In experiments on CsCdCl3 (P63/mmc), the density is 3.96 g/cm³ (single crystal, measured density). GGA-PBE gives cubic CsCdCl3 a density of 3.86 g/cm³, an energy above competing phases of 15 meV/atom and a cohesive energy of 2.67 eV/atom.
r2SCAN+D4 predicts that Si2H5Cl2 (space group P1) has a density of 1.44 g/cm³.
r²SCAN predicts that Lu2Zr2N (space group P-3m1) has a density of 8.65 g/cm³, an energy above competing phases of 91 meV/atom, a cohesive energy of 5.70 eV/atom and a states at Fermi level of 0.62 per eV per atom.
r²SCAN gives Na2Mn5As4 (space group R-3m) a density of 4.62 g/cm³ and a cohesive energy of 3.17 eV/atom.
Experiment gives Sc2S3 (Fddd) a density of 2.91 g/cm³ and a cohesive energy of 5.71 eV per atom (heats of formation). r²SCAN predicts that Sc2S3 (space group Pnma) has a density of 3.36 g/cm³, an energy above competing phases of 114 meV/atom and a cohesive energy of 5.47 eV/atom.
r²SCAN gives Ag8O7 (space group I-4m2) a density of 7.19 g/cm³, an energy above competing phases of 66 meV/atom, a cohesive energy of 2.94 eV/atom and a states at Fermi level of 0.37 per eV per atom.
r²SCAN predicts that MgNi2O4 (space group Imma) has a density of 4.95 g/cm³, an energy above competing phases of -15 meV/atom and a cohesive energy of 4.84 eV/atom.
r2SCAN+U predicts that CrTc3O6 (space group P1) has a density of 7.13 g/cm³, an energy above competing phases of 192 meV/atom and a states at Fermi level of 0.13 per eV per atom.
PBE+U predicts that CrSbO4 (space group I41md) has a density of 5.86 g/cm³.
r²SCAN predicts that Li2MnRhP2 (space group P4/nmm) has a density of 4.20 g/cm³, a cohesive energy of 3.88 eV/atom and a states at Fermi level of 0.436 per eV per atom.
r2SCAN+D4 gives B4H4S6 (space group P1) a density of 1.60 g/cm³ and an energy above competing phases of 73 meV/atom.
r²SCAN predicts that Ba6Au2Pb (space group Immm) has a density of 6.20 g/cm³, an energy above competing phases of 38 meV/atom, a cohesive energy of 3.01 eV/atom and a states at Fermi level of 0.89 per eV per atom.
r²SCAN gives ThRhAl (space group P-62m) a density of 9.76 g/cm³, an energy above competing phases of -63 meV/atom, a cohesive energy of 5.94 eV/atom and a states at Fermi level of 0.55 per eV per atom.
r2SCAN+U predicts that Fe3TaO6 (space group P1) has a density of 6.70 g/cm³ and an energy above competing phases of 14 meV/atom.
When YH3 (hexagonal, P-3c1) is measured, the density is 3.946 g/cm³. r²SCAN gives YH3 (space group Pm-3m) a density of 2.00 g/cm³ and a cohesive energy of 3.09 eV/atom.
GGA-PBEsol predicts that K2PdI4 (space group P4/mmm) has a density of 4.02 g/cm³.